Computed values

r2SCAN predicts that K2 La1 Te4 Y1 (space group P2/m) has an atomic volume of 37.5 Å^3/atom.
PET-MAD-S 1.6 (machine-learned potential) gives Zr2InAl (space group P4/mmm) a G_VRH of 52.08 GPa, an isotropic Young's modulus in the Voigt–Reuss–Hill (VRH) scheme of 131.7 GPa, an elastic stiffness c11 of 157.8 GPa, an elastic stiffness c12 of 68.46 GPa, an elastic stiffness c13 of 57.78 GPa and an elastic stiffness c33 of 155.3 GPa.
LDA predicts that L12 Ni₃Fe (space group Pm3̄m) ((001) biaxial strain, ε = +2.4%) (remark: without LO-TO splitting) has a top zone-centre optical mode of 287 1/cm.
GFN1-xTB (tight binding) gives O5 Se1 Ti3 (space group P31m) (remark: doubtful: it relaxed to a cell whose proportions differ from the given one's by over 8%) an effective mass of electrons of 3.49 m₀.
vdW-DF2 predicts that β-TaNO (space group P21/c) (-2% biaxial strain in the (001) plane) has an E(ε) − E(0) of 14.40 meV/atom and a half-trace of the in-plane stress tensor (compression negative) of -10.21 GPa.
PBEsol predicts that Al6 As7 B1 (space group R3m) (remark: without LO-TO splitting) has a top zone-centre optical mode of 622 1/cm.
PBEsol predicts that Cd4SSe3 (space group Pm) (-0.8% biaxial strain in the (001) plane) has a lowest Γ-point phonon frequency excluding acoustic modes (imaginary reported as negative) of 32.22 1/cm.
HSE12s gives Al1 Nb2 V3 (space group R3̄m) a computed band gap of 0.00 eV.
PBEsol+SOC gives LaOsGe3 (space group I4mm) an electronic DOS in a window of about ±0.2 eV centered on the Fermi energy of 0.396 states/eV per atom.
HSE03 gives ordered Mg₀.₂₅Cd₀.₅Hg₀.₂₅Te (space group Amm2) a computed band gap of 1.03 eV.
PET-MAD-S 1.6 (machine-learned potential) predicts that BaAu2GaIn (space group F222) has an atomic volume of 24.8 Å^3/atom.
HSE06 gives C2 Sb1 Si1 Zr4 (space group P6̄m2) an atomic volume of 16.8 Å^3/atom.
r2SCAN predicts that Co1 Ga3 Ni2 (space group P4/mmm) has a length of lattice vector a of 2.813 angstrom, a lattice parameter c of 8.937 angstrom, a mass per unit volume of 9.050 g/cc, a mean distance to the closest neighbouring atom of 2.480 angstrom, a smallest first-neighbour distance of cobalt of 2.472 angstrom and a longest center-to-vertex distance in the Co coordination polyhedron of 2.472 angstrom.
optPBE-vdW gives Cu3 S4 Sb1 (space group P4̄3m) a computed band gap of 0.00 eV. Measurements on Cu3 S4 Sb1 (famatinite, I-42m) find a band gap of 0.74 eV (298 K).
PBEsol gives Bi1 F4 Fr2 H2 K1 (space group I4/mmm) (remark: without LO-TO splitting) a top zone-centre optical mode of 1230 1/cm.
SevenNet-l3i5 (machine-learned potential) gives Al3 Cu1 W4 (space group P3m1) an atomic volume of 15.7 Å^3/atom.